Simulation summary

Compound, Symmetry, System, Theory, Remark, Result
beta-silicon nitride, -, "complex of a C-on-N substitution and the O interstitial, charge +2, spin 1/2, on the N site with 3 Si at a mean 1.73 Å, about C1 symmetry, nucleus: Si with 3 N at 1.67 to 1.70 Å and 1 O at 1.78 Å, 2.62 Å from the atom with the most spin", r2SCAN on HSE06 geometries, -, net unpaired spin inside the atomic Voronoi polyhedron 0.011 electrons
silicon, -, "complex of a substitutional Al dopant and the Cr interstitial, charge 0, spin 5/2, about C3v symmetry, nucleus: Si with 3 Si at 2.34 to 2.39 Å, 1 Al at 2.48 Å and 1 Cr at 2.73 Å, 2.73 Å from the atom with the most spin, mean of 3 alike", hybrid DFT (HSE06), -, net unpaired spin inside the atomic Voronoi polyhedron 0.054 electrons; atomic s spin population ρ_s (PAW sphere) -0.001 electrons; integrated p spin density inside the atomic PAW sphere 0.007 electrons; d-projected spin magnetization within the atom's PAW sphere 0.004 electrons
4H-silicon carbide, No. 186, "complex of a Si-on-C antisite defect and the H interstitial, 4H polytype, charge 0, spin 1/2, on the hexagonal site of C, about Cs symmetry, nucleus: Si with 4 C at 1.87 to 1.89 Å, 6.48 Å from the atom with the most spin", r2SCAN on HSE06 geometries, this charge is never the stable one, net unpaired spin inside the atomic Voronoi polyhedron 0.013 electrons
monoclinic hafnia, No. 14, "complex of a C-on-O substitution and a Si-on-Hf substitution, charge +3, spin 1/2, on the O site with 3 Hf at a mean 2.08 Å, about C1 symmetry, nucleus: Hf with 7 O at 2.04 to 2.42 Å, 3.2 Å from the atom with the most spin", hybrid DFT (HSE06), -, net unpaired spin inside the atomic Voronoi polyhedron 0.014 electrons; atomic s spin population ρ_s (PAW sphere) 0.001 electrons; integrated p spin density inside the atomic PAW sphere 0.002 electrons; d-projected spin magnetization within the atom's PAW sphere 0.011 electrons